1. H-terminated Si(111) (one H per surface Si atom), etch step (*Si)SiBr3 + HBr(g) → *SiH + SiBr4(g) (HBr breaking the last Si-Si back bond), periodic slab with a lateral area of 1.15 nm²: r2SCAN+rVV10 bond length d_Si–H in the product for the bond formed in the reaction 1.49 angstrom
2. (100)-oriented Si₀.₅Ge₀.₅ with a 2×1 surface whose dimer atoms each carry one H, etch step (*Si)Ge(OH)3 + H2O(g) + H2O(g) → *SiH + Ge(OH)4(g) + H2O(g) (H2O breaking the last Ge-Si back bond, with a second H2O as the proton's relay; once the site has reacted with 2 H2O), Ge site, reactant r(Ge-O) = 1.78, 1.79, 1.80 Å and r(Ge-Si) = 2.40 Å, rupture of the 2.40 Å bond, A_cell = 1.22 nm²: r2SCAN+rVV10 (remark: may include the relief of strain in an etched pit; one random arrangement of the alloy) bond length d_Si–H in the product for the bond formed in the reaction 1.49 angstrom